Computed values

Al2InN3 [Cmc21] | PBE0+D3(BJ)-ATM | calculated largest energy gap near the Fermi level: 4.054 eV | calculated E_gap (HOMO-LUMO): 4.054 eV
Si7C [R3] | TPSS | mean density of states in a window of roughly ±0.4 eV centred on EF: 0.129 states/eV per atom
LaAgF4 [R-3m], (11-20) facet, 6.2 Å film | HSE06@PBE | E_vac − E_VBM: 7.08 eV
SnSiO4 [C2221], neutral O vacancy (site 2 of 2), 24-atom cell | r²SCAN | largest atomic shift in the host crystal: 0.503 Å
K2NaCl3 [I4/mmm], (110) surface, 12.4 Å film | HSE06@PBE | E_vac − E_VBM: 7.28 eV
MoReS4 [Cm], two-dimensional (2D) nanosheet, 2 layers | LDA | vacuum work function: 4.55 eV
Cd5SSe2Te2 [R3m], (11-20) facet, 8.9 Å film | GGA-PBEsol | E_vac − E_CBM: 4.32 eV
Cd4Se3S [Pm-3m], neutral antisite Se on the S sublattice, 32-atom cell | r²SCAN | mean density of states in a window of roughly ±0.4 eV centred on EF: 0.077 states/eV per atom
Ru, (0001) facet, 4.2 Å film | GGA-PBEsol | mean nearest-neighbour distance: 2.512 Å | vertical distance between the film's topmost and bottommost nuclei: 1.974 Å | shortest interatomic distance d_min: 2.512 Å
SiO2 [Pna21], (100) facet, 12.7 Å film | HSE | calculated band-gap energy: 4.03 eV; vs measured: bulk SiO2 (phase not stated): band gap = 9.0 eV (300 K)
ScInN2 [C2/m], (010) facet, 6.5 Å film | r²SCAN | E_vac − E_CBM: 3.89 eV
GeSi3 [P-4m2], neutral Ge vacancy, 64-atom cell | mBJ | largest local spin magnetic moment μ_spin: 0.000 μ_B
Ti5VC6 [C2/m], (010) surface, 13.6 Å film | GGA-PBE (remark: doubtful: it includes the strain energy of another functional's geometry) | surface energy σ: 3.63 J/m^2
Li4Cl3Br [R-3m] | GGA-PBE | average electron effective mass: 0.45 m₀
Ir4ZnAlB4 [C2/m] | PET-OMat-S (machine-learned potential) (remark: doubtful: it relaxed to a cell whose proportions differ from the given one's by over 8%) | shear modulus (VRH average): 80.90 GPa | polycrystalline Young's modulus (Hill): 215.5 GPa
Ga3Al3As3Bi2Sb [Cm], (010) facet, 12.8 Å film | LAK | E_vac − E_VBM: 4.56 eV
MgCdS2 [P4/mmm], (110) facet, 10.6 Å film | GGA-PBE | E_vac − E_CBM: 4.38 eV
MgO [P42/mnm] | GGA-PBE | heat of formation: -2.60 eV per atom; vs measured: MgO (periclase): formation enthalpy = -143.81 kcal/mol, or -3.1181 eV/atom (single crystal, 298.15 K, macrocrystal)
CuAu-ordered Ga2PAs [P-4m2] | GFN1-xTB (tight binding) | shear modulus (VRH average): 33.52 GPa | polycrystalline Young's modulus (Hill): 85.38 GPa | elastic stiffness coefficient c11: 114.3 GPa | elastic stiffness coefficient c12: 28.74 GPa | elastic stiffness coefficient c13: 46.20 GPa | elastic stiffness coefficient c33: 95.02 GPa
Na2Te, (110)-oriented film, about 8 Å thick, with Li for the outermost Na | HSE06@PBE | E_vac − E_VBM: 5.51 eV
YInGa4Al2N8 [Pm] | GGA-PBE | average electron effective mass: 0.19 m₀
Cd2SSe [R3m], (11-20) facet, 6.3 Å film | GGA-PBEsol | mean nearest-neighbour distance: 2.500 Å | vertical distance between the film's topmost and bottommost nuclei: 4.665 Å | shortest interatomic distance d_min: 2.447 Å
W2MoSi6 [Fmmm], neutral C interstitial, 27-atom cell, from the pure elements | GGA-PBE | formation energy E_f: 4.40 eV
InScZnO4 [R3m] | SevenNet-0 (machine-learned potential) | heat of formation: -2.22 eV per atom